Computed values

* Ru₂CuO₆ [P4₂/mnm, No. 136]: r²SCAN a 4.483 Å, cell parameter along the c axis 9.150 Å
* ordered Sn₀.₁₂₅Ge₀.₈₇₅ [R3, No. 146], substitutional As on the Ge site (site 1 of 3), 1/28 substitution: r²SCAN a 10.19 Å, cell parameter along the c axis 5.993 Å, average distance from the impurity site to the 4 nearest atoms 2.559 Å, change in cell volume per atom 0.273 %
* Ga2AlBN4 [P-42m], Ge substituting for B, 1 in 4: r²SCAN a 4.305 Å, cell parameter along the c axis 4.320 Å, average distance from the impurity site to the 4 nearest atoms 1.912 Å, change in cell volume per atom 4.423 %
* VNbO₄ [I-4m2, No. 119]: r²SCAN a 3.879 Å, cell parameter along the c axis 9.675 Å
* Ta₂WS₅Se [Cm, No. 8]: r²SCAN+D3(BJ) a 5.712 Å, cell length b 9.875 Å, cell parameter along the c axis 6.431 Å
* Hf₃ZnO [Cmcm, No. 63], substitutional Ni on the Zn site, 1/6 substitution: r²SCAN a 3.350 Å, cell length b 11.02 Å, cell parameter along the c axis 8.692 Å, average distance from the impurity site to the 8 nearest atoms 2.733 Å, change in cell volume per atom -0.792 %
* Zr₂V₃Al [R-3m, No. 166]: r²SCAN a 5.085 Å, cell parameter along the c axis 13.57 Å
* ordered AlP₀.₂₅As₀.₂₅Sb₀.₅ [Amm2, No. 38]: GGA-PBEsol a 4.144 Å, cell length b 8.285 Å, cell parameter along the c axis 11.73 Å
* Co₃GaC [Pm-3m, No. 221], substitutional Ge on the Ga site, 1/7 substitution: r²SCAN a 3.698 Å, average distance from the impurity site to the 12 nearest atoms 2.592 Å, change in cell volume per atom 0.236 %
* ScRuNiZn [F-43m, No. 216]: r²SCAN a 6.088 Å
* Hf₃Ta₂NbC₆ [P3m1, No. 156]: r²SCAN a 3.217 Å, cell parameter along the c axis 15.76 Å
* CsAgCl₃ [I4/mmm, No. 139], substitutional K on the Cs site, 1/6 substitution: r²SCAN a 7.232 Å, cell parameter along the c axis 10.49 Å, change in cell volume per atom -1.129 %
* Ti₂FeAl₃ [P6₃/mmc, No. 194]: r²SCAN a 5.115 Å, cell parameter along the c axis 8.014 Å
* sodium tetrachlorogallate [P2₁2₁2₁, No. 19]: GGA-PBEsol a 6.164 Å, cell length b 9.805 Å, cell parameter along the c axis 10.37 Å
* BaLaF₅ [P4/mmm, No. 123]: HSE a 4.072 Å, cell parameter along the c axis 6.614 Å, D_calc 5.622 g/cm³, average distance from each atom to its closest neighbor 2.544 Å, mean nearest-neighbour (NN) distance of barium for a coordination number of 12 2.862 Å
* Ti₂Nb₄Co₇ [R3m, No. 160], substitutional Hf on the Ti site (15-fold site), 1/8 substitution: r²SCAN a 4.851 Å, cell parameter along the c axis 26.19 Å, average distance from the impurity site to the 15 nearest atoms 2.932 Å, change in cell volume per atom 0.625 %